{"compound": "a parallel bilayer of CdI2-type ZnCl2 on GaS midway between AbbA BcA and AbbA CaB stacking", "system": "sites lettered from the bottom, anions in capitals, strained to a common lattice", "method": "r²SCAN+rVV10", "remark": "not checked against measurements", "E_rel vs. AbbA BcA stacking [meV per unit cell]": 11.32, "interlayer separation measured between the facing planes of atoms [angstrom]": 3.260, "electrostatic potential step Δφ across the slab (vacuum above minus below) [mV]": 66.9}